Calculated properties

OH-terminated a-SiO₂, reconstructed, then dosed with HF at 5.5 nm⁻², recoil ejection of SiF3 from the surface, kick along the outward normal to the group SiF3 as a whole, which has 2 Si-O bonds to the surface and whose Si lies 1.77 Å below the highest atom, 1.45 nm² cell at 0 K / DFT-r2SCAN (remark: not checked against measurements; a learned potential made the glass) / unrelaxed binding energy of SiF₃ (cost of removal as a neutral unit, all atoms fixed) 10.07 eV
AlN(0001) fully capped at the top Al atoms by OH (three in four) and H₂O (one in four), recoil ejection of Al(OH2) from the surface, kick along the outward normal to the group Al(OH2) as a whole, which has 3 Al-N bonds to the surface and whose Al lies 2.36 Å below the highest atom, 1.00 nm² cell at 0 K / RPBE on r2SCAN geometries (remark: not checked against measurements) / unrelaxed binding energy of Al(OH₂) (cost of removal as a neutral unit, all atoms fixed) 13.30 eV
hydroxylated monoclinic HfO₂(1̄11) (2.3 terminal and 2.3 bridging OH per nm²) with OH replaced by Br at 3.1 per nm², recoil ejection of HfBr from the surface, kick along the outward normal to the group HfBr as a whole with ligands that it shared with its neighbours, which has 5 Hf-O, 1 Hf-Br and 1 Br-Hf bonds to the surface and whose Hf lies 2.05 Å below the highest atom, 1.31 nm² cell at 0 K / PBEsol on r2SCAN geometries (remark: not checked against measurements) / unrelaxed binding energy of HfBr (cost of removal as a neutral unit, all atoms fixed) 20.80 eV
H-passivated Si(111) (initially one H per top-layer Si) with HF added at a coverage of 2.6 nm⁻², recoil ejection of Si2HF3 from the surface, kick along the outward normal to the group Si2HF3 as a whole, which has 2 Si-Si bonds to the surface and whose Si lies 2.96 Å below the highest atom, 1.15 nm² cell at 0 K / r2SCAN+rVV10 on r2SCAN geometries (remark: the same calculation in r2SCAN missed its lab check on differences between elements' cohesive energies) / unrelaxed binding energy of Si₂HF₃ (cost of removal as a neutral unit, all atoms fixed) 5.38 eV
pristine W(110) after an uptake of 1.2 Cl atoms nm⁻², recoil ejection of WCl from the surface, kick along the outward normal to the group WCl as a whole with ligands that it shared with its neighbours, which has 10 W-W and 2 Cl-W bonds to the surface and whose W lies 1.91 Å below the highest atom, 0.85 nm² cell at 0 K / RPBE on r2SCAN geometries (remark: the same calculation in r2SCAN missed its lab check on differences between elements' cohesive energies) / unrelaxed binding energy of WCl (cost of removal as a neutral unit, all atoms fixed) 9.65 eV
pristine Cu(111) after an uptake of 27.3 H atoms nm⁻², recoil ejection of Cu from the surface, kick along the outward normal to the Cu atom, which has 9 Cu-Cu and 4 Cu-H bonds to the surface and lies 0.98 Å below the highest atom, 0.66 nm² cell at 0 K / DFT-r2SCAN (remark: this method missed its lab check on differences between elements' cohesive energies) / single-point removal energy of neutral Cu with no geometry optimization 4.82 eV
monolayer MoS₂ with an areal density of 8.6 nm⁻² of O substituted on the S sublattice, recoil ejection of MoO from the surface, kick along the outward normal to the group MoO as a whole with ligands that it shared with its neighbours, which has 3 Mo-S, 2 Mo-O and 2 O-Mo bonds to the surface and whose Mo lies 1.63 Å below the highest atom, 1.40 nm² cell at 0 K / RPBE on r2SCAN geometries (remark: not checked against measurements) / unrelaxed binding energy of MoO (cost of removal as a neutral unit, all atoms fixed) 12.95 eV
hydroxylated anatase TiO2(001), with 4.7 terminal OH per nm², recoil ejection of OH from the surface, kick along the outward normal to the group OH as a whole, which has 1 O-Ti bond to the surface and whose O lies 0.75 Å below the highest atom, 1.28 nm² cell at 0 K / r2SCAN+rVV10 on r2SCAN geometries (remark: not checked against measurements) / unrelaxed binding energy of OH (cost of removal as a neutral unit, all atoms fixed) 5.28 eV
HF/Ge(100) at a coverage of 0.8 HF per nm² (starting from the clean p(2×2) buckled-dimer surface), recoil ejection of H from the surface, kick along the outward normal to the H atom, which has 1 H-Ge bond to the surface and lies 0.14 Å below the highest atom, 1.28 nm² cell at 0 K / HSE06 on r2SCAN geometries (remark: the same calculation in r2SCAN missed its lab check on differences between elements' cohesive energies) / single-point removal energy of neutral H with no geometry optimization 3.11 eV
rearranged form of amorphous Al2O3 with OH, then modified (added HF: 0.9 per nm²), recoil ejection of F from the surface, kick along the outward normal to the F atom, which has 1 F-Al bond to the surface and lies 0.72 Å below the highest atom, 1.11 nm² cell at 0 K / DFT-r2SCAN (remark: not checked against measurements; a learned potential made the glass) / single-point removal energy of neutral F with no geometry optimization 7.16 eV
initially bare amorphous InGaZnO4, then modified (added HCl: 7.7 per nm²), recoil ejection of ZnCl from the surface, kick along the outward normal to the group ZnCl as a whole with ligands that it shared with its neighbours, which has 1 Zn-O, 2 Zn-Cl and 1 Cl-Zn bonds to the surface and whose Zn lies 0.91 Å below the highest atom, 1.16 nm² cell at 0 K / HSE06 on r2SCAN geometries (remark: not checked against measurements; a learned potential made the glass) / unrelaxed binding energy of ZnCl (cost of removal as a neutral unit, all atoms fixed) 7.17 eV
pristine TaC(100), recoil ejection of Ta from the surface, kick along the outward normal to the Ta atom, which has 5 Ta-C bonds to the surface and lies 0.18 Å below the highest atom, 0.79 nm² cell at 0 K / r2SCAN+rVV10 on r2SCAN geometries (remark: not checked against measurements) / single-point removal energy of neutral Ta with no geometry optimization 13.28 eV